First-principles data

DFT-PBEsol run on PdNiGe (space group P4/nmm), Ga_{Ni}, 1 out of 8 finished: N(E) within ~0.4 eV of E_F = 0.417 states/eV per atom
DFT (LDA) run on Zr₄Ag₃ (space group I4/mmm), (100) surface plane, 8.4 Å thick finished: N(E) within ~0.2 eV of E_F = 1.116 states/eV per atom
hybrid DFT (HSE06) run on Rh2O3(II)-type gallium sesquioxide, (100) surface plane, 7.4 Å thick finished: calculated energy band gap = 4.18 eV; vs experiment: bulk Ga2O3 (β, C2/m): optical gap = 4.7 eV (single crystal, (100) face, UV transmission)
DFT (r2SCAN) run on Ti2TaNbC4 (space group P4mm), (110) surface, 8.8 Å film finished: γ_surf = 1.62 J/m^2
r2SCAN+SOC run on TiTaW₄ (space group Cmmm), (100) surface plane, 8.9 Å thick (remark: doubtful) finished: N(E) within ~0.2 eV of E_F = 0.740 states/eV per atom
DFT (r2SCAN) run on V₂Mo₅ (space group C2/m), (001) surface plane, 13.6 Å thick finished: average nearest-neighbor distance = 2.602 Å, extent of the slab's atomic coordinates along the surface normal = 12.43 Å, shortest interatomic distance d_min = 2.472 Å
optB88-vdW run on zinc metasilicate (space group Pnc2), (010) surface plane, 3.6 Å thick finished: calculated energy band gap = 2.48 eV
hybrid DFT (HSE06) run on bixbyite In2O3 (space group Ia-3), Sb substituting for In (site 1 of 2), 1 in 16 finished: calculated largest energy gap near the Fermi level = 1.557 eV, calculated gap between the highest occupied and lowest unoccupied levels = 1.340 eV; vs experiment: undoped In2O3 (cubic, Ia-3): band gap = 2.8 eV (direct)